Computed values

Calculations on LaNPRu [P4/nmm] with DFT (r2SCAN) yield an interband part of Im ε(ω) at a photon energy of 0.5 eV of 1.0, an interband part of Im ε(ω) at a photon energy of 0.75 eV of 1.1, an interband part of Im ε(ω) at a photon energy of 1 eV of 1.3, an interband part of Im ε(ω) at a photon energy of 1.25 eV of 2.8, an interband part of Im ε(ω) at a photon energy of 1.5 eV of 4.3 and an interband part of Im ε(ω) at a photon energy of 2 eV of 6.8.
With DFT (r2SCAN), we obtain for ZnTi4N2S [P-6m2] an interband part of Im ε(ω) at a photon energy of 0.5 eV of 59, an interband part of Im ε(ω) at a photon energy of 0.75 eV of 49, an interband part of Im ε(ω) at a photon energy of 1 eV of 45, an interband part of Im ε(ω) at a photon energy of 1.25 eV of 34, an interband part of Im ε(ω) at a photon energy of 1.5 eV of 27 and an interband part of Im ε(ω) at a photon energy of 2 eV of 19.
Calculations on BaIrO3 [P63mc] with DFT (r2SCAN) yield an interband part of Im ε(ω) at a photon energy of 3 eV of 0.58 and an interband part of Im ε(ω) at a photon energy of 5 eV of 1.3.
With DFT (r2SCAN), we obtain for InMg [I41/amd] an interband part of Im ε(ω) at a photon energy of 3 eV of 5.5 and an interband part of Im ε(ω) at a photon energy of 5 eV of 1.0.
With DFT (r2SCAN), we obtain for Ag4Al3Ca2Zn [P-4m2] an interband part of Im ε(ω) at a photon energy of 3 eV of 3.5 and an interband part of Im ε(ω) at a photon energy of 5 eV of 4.5.
With DFT (r2SCAN), we obtain for Ag8Ga3 [C2/m] an interband part of Im ε(ω) at a photon energy of 0.5 eV of 92, an interband part of Im ε(ω) at a photon energy of 0.75 eV of 47, an interband part of Im ε(ω) at a photon energy of 1 eV of 29, an interband part of Im ε(ω) at a photon energy of 1.25 eV of 20, an interband part of Im ε(ω) at a photon energy of 1.5 eV of 17 and an interband part of Im ε(ω) at a photon energy of 2 eV of 13.
With DFT (r2SCAN), we obtain for BRhW [Cmcm] an interband part of Im ε(ω) at a photon energy of 3 eV of 23 and an interband part of Im ε(ω) at a photon energy of 5 eV of 10.
With DFT (r2SCAN), we obtain for NbPd2Zn [P4/mmm] an interband part of Im ε(ω) at a photon energy of 3 eV of 15 and an interband part of Im ε(ω) at a photon energy of 5 eV of 9.4.
With DFT (r2SCAN), we obtain for O6SbSn2 [P42/mnm] an interband part of Im ε(ω) at a photon energy of 3 eV of 0.51 and an interband part of Im ε(ω) at a photon energy of 5 eV of 1.0.
With DFT (r2SCAN), we obtain for AuCo2Hf [P4/mmm] an interband part of Im ε(ω) at a photon energy of 3 eV of 30 and an interband part of Im ε(ω) at a photon energy of 5 eV of 6.4.
With DFT (r2SCAN), we obtain for MnNbRu2 [Fm-3m] an interband part of Im ε(ω) at a photon energy of 0.5 eV of 55, an interband part of Im ε(ω) at a photon energy of 0.75 eV of 37, an interband part of Im ε(ω) at a photon energy of 1 eV of 28, an interband part of Im ε(ω) at a photon energy of 1.25 eV of 30, an interband part of Im ε(ω) at a photon energy of 1.5 eV of 33 and an interband part of Im ε(ω) at a photon energy of 2 eV of 31.
Calculations on Ir4MgSn3Y2 [P-4m2] with DFT (r2SCAN) yield an interband part of Im ε(ω) at a photon energy of 3 eV of 13 and an interband part of Im ε(ω) at a photon energy of 5 eV of 7.5.